DFT results

| Formula | Case | Theory | Remark | Result |
|---|---|---|---|---|
| amorphous phase of In-Ga-Zn-O with 4:1:1 cation stoichiometry | O atom (bonded to 3 In and 1 Zn at 2.06 to 2.20 Å), melt-quench model no. 3, without defects | r2SCAN | such values missed their lab check; a learned potential made the glass | electric quadrupole coupling constant C_Q of the O-17 nucleus 2.96 MHz; asymmetry ηQ of the quadrupole coupling tensor 0.45 |
| amorphous InGaZnO4 of low density (4.75 g/cm³) | O atom (bonded to 1 In, 1 Ga and 1 Zn; 3.44 Å from the defect) at interstitial H (charge -1; as H on metal; nearest metals In at 1.8 Å, Ga at 3.0 Å, Ga at 3.0 Å, In at 3.0 Å and Zn at 3.1 Å) | LAK on r²SCAN geometries | such values missed their lab check; a learned potential made the glass; usually not the lowest form at this charge | electric quadrupole coupling constant C_Q of the O-17 nucleus 4.99 MHz |
| amorphous In-Ga oxide (In:Ga = 3:1) | O atom (bonded to 3 In at 2.10 to 2.16 Å), defect-free, quenched sample 1 | LAK on r²SCAN geometries | such values missed their lab check; a learned potential made the glass | electric quadrupole coupling constant C_Q of the O-17 nucleus 4.88 MHz |
| amorphous phase of In-Ga-Zn-O with 1:3:2 cation stoichiometry | O atom (bonded to 1 Ga and 3 Zn; 2.77 Å from the defect) at an O vacancy holding two H (charge 0; as two H on metals; the missing O was bonded to 1 In, 1 Ga and 2 Zn; nearest metals Zn at 1.7 Å, Ga at 1.9 Å, Zn at 2.3 Å, In at 2.4 Å and Zn at 3.5 Å) | HSE06 on r²SCAN geometries | such values missed their lab check; a learned potential made the glass | electric quadrupole coupling constant C_Q of the O-17 nucleus 2.87 MHz |